Calculated properties

Calculations on SiO adsorbed on Si-terminated Mo5Si3(110) with rev-vdW-DF2 yield a shortest O–Mo bond length between adsorbate and surface of 2.09 Å, a minimum Si-Si bond length between adsorbate and surface of 2.43 Å, a shortest Si–Mo bond length between adsorbate and surface of 2.72 Å and a d_O–Si of the adsorbed species of 1.73 Å.
With rev-vdW-DF2, we obtain for atomic O adsorbed on Mo(110) precovered with 6.8 O per nm² (1.75 nm² cell) a shortest O–Mo bond length between adsorbate and surface of 2.02 Å.
With rev-vdW-DF2, we obtain for MeOH adsorbed on bare β-Mo2N(001) (coverage 0.69 per nm², intact) (remark: the surface is metastable, as it has a lower form) a shortest bond from adsorbate O to surface Mo of 2.25 Å.
With rev-vdW-DF2, we obtain for SiClOH adsorbed on Si-terminated Mo3Si(110) a shortest O–Mo bond length between adsorbate and surface of 2.30 Å, a minimum Si-Si bond length between adsorbate and surface of 2.37 Å, a shortest Si–Mo bond length between adsorbate and surface of 2.46 Å, a d_O–H of the adsorbed species of 0.98 Å, a d_O–Si of the adsorbed species of 1.75 Å and a d_Si–Cl of the adsorbed species of 2.08 Å.